Computed values

Crystal & Space group & Case & Theory & Remark & Result \\
\hline
AlB2-type ScB2 & P6/mmm & Sr substituting for Sc, 1 in 8 & hybrid DFT (HSE06) & - & electronic density of states near the Fermi level (within about 0.4 eV) 0.224 states/eV per atom \\
Mg4RhPd2Ag & R-3m & neutral Ag vacancy, 32-atom cell & revTPSS & - & electronic density of states near the Fermi level (within about 0.4 eV) 0.405 states/eV per atom \\
SrCa11 & P4/mmm, No. 123 & Va(Ca)⁰ center (site 2 of 5), 24-atom simulation cell & DFT (PBEsol) & - & electronic density of states near the Fermi level (within about 0.4 eV) 1.244 states/eV per atom \\
CaMg11Pd & C2/m, No. 12 & Va(Ca)⁰ center, 52-atom simulation cell & HISS & - & electronic density of states near the Fermi level (within about 0.4 eV) 0.395 states/eV per atom \\
V2CoRu & P4/mmm, No. 123 & - & LDA (VWN) & - & electronic density of states near the Fermi level (within about 0.4 eV) 1.347 states/eV per atom; spin polarization ratio near the Fermi energy 13.75 %; largest local magnetic moment (spin contribution) 1.219 μB \\
ordered Sn0.25Ge1.75Te & Cm, No. 8 & - & DFT (LDA) & - & electronic density of states near the Fermi level (within about 0.4 eV) 0.228 states/eV per atom \\
SrZn3Ga9 & P-1, No. 2 & - & SOGGA & - & electronic density of states near the Fermi level (within about 0.4 eV) 0.343 states/eV per atom \\
Y4P3Se & I4/mmm & neutral P vacancy (site 1 of 2), 32-atom cell & DFT (PBEsol) & - & electronic density of states near the Fermi level (within about 0.4 eV) 0.263 states/eV per atom \\
V3S4 & P6_3/m, No. 176 & - & DFT (LDA) & - & electronic density of states near the Fermi level (within about 0.4 eV) 0.598 states/eV per atom \\
Hf3V2Se9Te & P3m1, No. 156 & - & DFT (r2SCAN) & - & electronic density of states near the Fermi level (within about 0.4 eV) 0.322 states/eV per atom; spin polarization ratio near the Fermi energy 69.58 %; largest local magnetic moment (spin contribution) 1.494 μB \\
Sc4ZrCu & P4/mmm, No. 123 & - & MGGAC & - & electronic density of states near the Fermi level (within about 0.4 eV) 1.065 states/eV per atom \\
Ni6AuIn3Sn2 & Pmm2, No. 25 & - & r2SCAN+SOC & - & electronic density of states near the Fermi level (within about 0.4 eV) 0.604 states/eV per atom \\
CoNi2Si6 & C2/m, No. 12 & As(Si) center (4-fold site), 1 of 24 replaced & vdW-DF & doubtful: the k-mesh, or the interpolation on it, may be too coarse & electronic density of states near the Fermi level (within about 0.4 eV) 0.218 states/eV per atom \\
Ag3Al & C2/c & - & mBEEF & - & electronic density of states near the Fermi level (within about 0.4 eV) 0.276 states/eV per atom \\
BaCu2P4 & Fddd, No. 70 & As(P) center, 1 of 24 replaced & DFT (PBEsol) & - & electronic density of states near the Fermi level (within about 0.4 eV) 0.186 states/eV per atom \\
NiSe & R-3m, No. 166 & Sb(Ni) center, 1 of 14 replaced & rVV10 & - & electronic density of states near the Fermi level (within about 0.4 eV) 0.849 states/eV per atom \\
Fe6BGe2 & P-62m & - & DFT (LDA) & - & electronic density of states near the Fermi level (within about 0.4 eV) 0.724 states/eV per atom; spin polarization ratio near the Fermi energy -45.49 %; largest local magnetic moment (spin contribution) 2.262 μB \\
BaTaO3 & Pm-3m, No. 221 & - & LAK & - & electronic density of states near the Fermi level (within about 0.4 eV) 0.240 states/eV per atom \\
BaInAuGe2 & I4mm, No. 107 & Ga(Ge) center, 1 of 10 replaced & HSE12s & - & electronic density of states near the Fermi level (within about 0.4 eV) 0.331 states/eV per atom \\
ordered TaWS3.5Te0.5 & P1, No. 1 & Va(S)⁰ center (site 6 of 7), 24-atom simulation cell & HSE06+D3(BJ) & - & electronic density of states near the Fermi level (within about 0.4 eV) 0.233 states/eV per atom \\
B20 PdAl & - & Cu(Al) center, 1 of 16 replaced & HSEsol & - & electronic density of states near the Fermi level (within about 0.4 eV) 0.287 states/eV per atom \\
Pd3Au12In & P4/mmm & neutral In-on-Pd antisite (site 1 of 2), 32-atom cell & DFT (PBEsol) & - & electronic density of states near the Fermi level (within about 0.4 eV) 0.349 states/eV per atom \\
HfPd8Al2 & Immm, No. 71 & - & MS-B86bl & - & electronic density of states near the Fermi level (within about 0.4 eV) 0.356 states/eV per atom \\
CoFe & P-6m2, No. 187 & Ti(Fe) center, 1 of 18 replaced & r2SCAN+rVV10 & doubtful & electronic density of states near the Fermi level (within about 0.4 eV) 1.002 states/eV per atom; spin polarization ratio near the Fermi energy -71.67 %; total spin moment ms of the cell 76.88 μB; largest local magnetic moment (spin contribution) 2.802 μB \\